PBEsol+DMFT gives the (11-20) facet of BaFeTeO6 (P312, no. 149) (5.1 Å slab) a long-time d-shell moment in the paramagnet (maximum over sites) of 3.770 Bohr magnetons and a largest instantaneous d-electron local moment of 3.894 Bohr magnetons.
PBEsol+DMFT gives tistarite (titanium(III) oxide) a long-time d-shell moment in the paramagnet (maximum over sites) of 0.160 Bohr magnetons and a largest instantaneous d-electron local moment of 1.329 Bohr magnetons.
PBEsol+DMFT predicts that substitutional Nb on the Zr site in K2Li2ZrTe4 (C222, no. 21) (1 out of 4) has a long-time d-shell moment in the paramagnet (maximum over sites) of 0.971 Bohr magnetons and a largest instantaneous d-electron local moment of 1.850 Bohr magnetons.
PBEsol+DMFT predicts that the (11-20) surface of CsScMnBr6 (P312) (6.8 Å film) has a long-time d-shell moment in the paramagnet (maximum over sites) of 4.859 Bohr magnetons and a largest instantaneous d-electron local moment of 4.873 Bohr magnetons.
PBEsol+DMFT gives Ca2MnNi3As4 (C222, no. 21) a long-time d-shell moment in the paramagnet (maximum over sites) of 3.148 Bohr magnetons and a largest instantaneous d-electron local moment of 3.377 Bohr magnetons.
PBEsol+DMFT predicts that Ag5RhCo6Al4 (Fmm2, no. 42) has a long-time d-shell moment in the paramagnet (maximum over sites) of 1.370 Bohr magnetons, a largest instantaneous d-electron local moment of 1.760 Bohr magnetons and a mass enhancement factor of 3.477.
PBEsol+DMFT gives Nb5Pd2 (I4/mmm, no. 139) a long-time d-shell moment in the paramagnet (maximum over sites) of 0.135 Bohr magnetons, a largest instantaneous d-electron local moment of 1.761 Bohr magnetons and a mass enhancement factor of 1.116.
PBEsol+DMFT predicts that D019 Co3Pt has a long-time d-shell moment in the paramagnet (maximum over sites) of 0.979 Bohr magnetons, a largest instantaneous d-electron local moment of 1.695 Bohr magnetons and a mass enhancement factor of 2.417.
PBEsol+DMFT predicts that the (001) facet of Nb4O5 (P42/nmc, no. 137) (7.2 Å slab) has a long-time d-shell moment in the paramagnet (maximum over sites) of 0.069 Bohr magnetons, a largest instantaneous d-electron local moment of 1.593 Bohr magnetons and a mass enhancement factor of 1.112.
PBEsol+DMFT predicts that AuAgPd2In (Cm, no. 8) has a long-time d-shell moment in the paramagnet (maximum over sites) of 0.020 Bohr magnetons, a largest instantaneous d-electron local moment of 0.634 Bohr magnetons and a mass enhancement factor of 1.025.
PBEsol+DMFT predicts that the (101) facet of iron indium selenide (FeIn2Se4) (I-42m, no. 121) (10.3 Å slab) has a long-time d-shell moment in the paramagnet (maximum over sites) of 3.812 Bohr magnetons and a largest instantaneous d-electron local moment of 3.851 Bohr magnetons.
PBEsol+DMFT predicts that γ-SrRh2As2 has a long-time d-shell moment in the paramagnet (maximum over sites) of 0.099 Bohr magnetons, a largest instantaneous d-electron local moment of 1.206 Bohr magnetons and a mass enhancement factor of 1.092.
PBEsol+DMFT predicts that the (101) surface of MnCo3Al2 (P4/mmm) (8.0 Å film) has a long-time d-shell moment in the paramagnet (maximum over sites) of 3.575 Bohr magnetons and a largest instantaneous d-electron local moment of 3.730 Bohr magnetons.
PBEsol+DMFT predicts that Ti7FeIn4N4 (P-6m2, no. 187) (large pair separation) has a long-time d-shell moment in the paramagnet (maximum over sites) of 2.050 Bohr magnetons and a largest instantaneous d-electron local moment of 2.471 Bohr magnetons.
PBEsol+DMFT gives substitutional Fe on the Al site in gamma titanium aluminide (12.5% Fe doping) a long-time d-shell moment in the paramagnet (maximum over sites) of 0.909 Bohr magnetons and a largest instantaneous d-electron local moment of 2.027 Bohr magnetons.
PBEsol+DMFT gives the (110) facet of CrMn2Co (P4/mmm, no. 123) (6.0 Å slab) a long-time d-shell moment in the paramagnet (maximum over sites) of 3.107 Bohr magnetons and a largest instantaneous d-electron local moment of 3.391 Bohr magnetons.
PBEsol+DMFT gives Hf4ZrTiN4O6 (Cm, no. 8) a long-time d-shell moment in the paramagnet (maximum over sites) of 0.037 Bohr magnetons and a largest instantaneous d-electron local moment of 1.242 Bohr magnetons.
PBEsol+DMFT predicts that LaNi2BiSb (P4/nmm, no. 129) has a long-time d-shell moment in the paramagnet (maximum over sites) of 0.058 Bohr magnetons, a largest instantaneous d-electron local moment of 0.958 Bohr magnetons and a mass enhancement factor of 1.232.
PBEsol+DMFT gives the (11-20) surface of MgSnCoF6 (P312) (8.0 Å film) a long-time d-shell moment in the paramagnet (maximum over sites) of 2.940 Bohr magnetons and a largest instantaneous d-electron local moment of 2.952 Bohr magnetons.
PBEsol+DMFT predicts that the (100) surface of Fe4CoPt3 (I4/mmm) (3.8 Å film) has a long-time d-shell moment in the paramagnet (maximum over sites) of 2.933 Bohr magnetons and a largest instantaneous d-electron local moment of 3.041 Bohr magnetons.
PBEsol+DMFT gives the (11-20) facet of FeCoPt (P-6m2, no. 187) (4.1 Å slab) a long-time d-shell moment in the paramagnet (maximum over sites) of 2.858 Bohr magnetons and a largest instantaneous d-electron local moment of 2.979 Bohr magnetons.
PBEsol+DMFT predicts that LiMnO2 (Fddd) has a long-time d-shell moment in the paramagnet (maximum over sites) of 3.871 Bohr magnetons and a largest instantaneous d-electron local moment of 3.951 Bohr magnetons.
PBEsol+DMFT predicts that the (100) surface of Ca2Cu3O5 (Cmmm) (3.8 Å film) has a long-time d-shell moment in the paramagnet (maximum over sites) of 0.816 Bohr magnetons and a largest instantaneous d-electron local moment of 0.932 Bohr magnetons.
PBEsol+DMFT predicts that N substituting for O (site 1 of 3) in Mn3TeO8 (C2/m) (12.5% N) (remark: not the ground state) has a long-time d-shell moment in the paramagnet (maximum over sites) of 3.614 Bohr magnetons and a largest instantaneous d-electron local moment of 3.764 Bohr magnetons.
PBEsol+DMFT predicts that P substituting for O in CuRh2O4 (Fd-3m) (1 in 16) has a long-time d-shell moment in the paramagnet (maximum over sites) of 0.198 Bohr magnetons and a largest instantaneous d-electron local moment of 1.261 Bohr magnetons.
PBEsol+DMFT gives Sc substituting for Hf in C14 HfFe2 (P63/mmc) (1 in 12) a long-time d-shell moment in the paramagnet (maximum over sites) of 0.751 Bohr magnetons and a largest instantaneous d-electron local moment of 1.938 Bohr magnetons.
PBEsol+DMFT predicts that copper fluorosilicate (CuSiF6) (P-1, no. 2) has a long-time d-shell moment in the paramagnet (maximum over sites) of 0.972 Bohr magnetons and a largest instantaneous d-electron local moment of 0.986 Bohr magnetons.
PBEsol+DMFT gives Sc3MnAl3Si2 (P31m, no. 157) (remark: not the ground state) a long-time d-shell moment in the paramagnet (maximum over sites) of 1.970 Bohr magnetons and a largest instantaneous d-electron local moment of 2.596 Bohr magnetons.
PBEsol+DMFT gives substitutional Ga on the Co site in Heusler MnCo2Sn (12.5% Ga doping) a long-time d-shell moment in the paramagnet (maximum over sites) of 3.466 Bohr magnetons and a largest instantaneous d-electron local moment of 3.627 Bohr magnetons.
PBEsol+DMFT gives substitutional Ti on the Hf site (next to 4 C and 1 N) in Hf8C4N3 (C2/m, no. 12) (1 out of 16) a long-time d-shell moment in the paramagnet (maximum over sites) of 0.071 Bohr magnetons and a largest instantaneous d-electron local moment of 1.514 Bohr magnetons.
PBEsol+DMFT gives Nb6PtAl (Pm-3) a long-time d-shell moment in the paramagnet (maximum over sites) of 0.187 Bohr magnetons and a largest instantaneous d-electron local moment of 1.744 Bohr magnetons.
PBEsol+DMFT predicts that the (110) facet of Ru2GeSi (Fm-3m, no. 225) (4.2 Å slab) has a long-time d-shell moment in the paramagnet (maximum over sites) of 0.178 Bohr magnetons, a largest instantaneous d-electron local moment of 1.483 Bohr magnetons and a mass enhancement factor of 1.206.